DFT results

crystal; space group; observed; theory; remark; ΔH_f [eV per atom]
Sn2Cu2Ag; P-6m2; -; MS2; doubtful: it includes the strain energy of another functional's geometry; 0.19
GaYZnSe2STe; P1; -; PBEsol; -; -0.89
Ga2In2LuN5; Imm2; -; HSE06; -; -0.43
Li2H6PtO6; P-3; -; r²SCAN+D3(BJ); -; -1.26
NiCa2N2; I4/mmm; -; PBEsol; doubtful: it relaxed to a cell whose proportions differ from the given one's by over 8%; -0.74
HgSc4As4S; R3m; -; r2SCAN; -; -0.98
TiZr2S3Se3; P3m1; -; r²SCAN+rVV10; -; -1.61
Au3PS4; P-43m; -; r²SCAN-L; -; 0.05
Na2K2CsH5; C2/m; -; r2SCAN; -; -0.22
WHf2S2Se4; C2; -; HSE06; doubtful: it includes the strain energy of another functional's geometry; -1.07
alpha-germanium(IV) nitride; -; Ge3N4 (phase not stated): formation enthalpy = -68.2 kJ/mol (298 K); GAM; doubtful: it includes the strain energy of another functional's geometry; 0.08
Ag2RbKCs2P2; Pm; -; r2SCAN; -; -0.42
TaAlCa2O6; Fm-3m; -; LDA; -; -3.46
Ag2HgCl2Br2; C2; -; LDA; doubtful: it includes the strain energy of another functional's geometry; -0.53
NbCu4; I4/m; -; HSE06; -; 0.18
MoGe2C3; P3m1; -; RPA@r²SCAN; -; 0.51